Computed values

When Sn3Si5GeC3 [Cm] (+3% isotropic strain within the (001) plane) is calculated with PBEsol, the energy relative to the unstrained structure is 22.75 meV/atom and the mean biaxial stress (tension positive) is 6.348 GPa. When MgMnSn [P4/nmm] is calculated with optPBE-vdW, the magnetic moment is 0.00 Bohr magnetons per atom. We ran OFR2 on Ta2TiVSi4 [Pmm2] and found that its V/N is 14.8 Å3/atom. We ran B1WC on SrPb5Te6 [C2/m] and found that its V/N is 33.8 Å3/atom. When ordered Ge0.5Si5.5C [R3m] is calculated with r2SCAN, the lowest ω_opt(Γ) (< 0 if imaginary) is 63.69 cm⁻¹. When Sc4Al3N7 [R3m] is calculated with PBEsol, the lowest ω_opt(Γ) (< 0 if imaginary) is 98.70 cm⁻¹. We ran HSE06 on BaCaAlAu2 [I-4m2] and found that its calculated band gap E_g is 0.00 eV. When YScZn2 [P4/mmm] is calculated with r2SCAN (remark: doubtful), the ρ × λ parallel to the c axis is 22.78 10⁻¹⁶ Ω m².